Calculated properties

DFT (r2SCAN) gives Sc3GaCdZnO8 (R3m) (on the lattice of ZnCdGaAl3O8) a hole mass (harmonic mean over directions) of 1.015 m_e.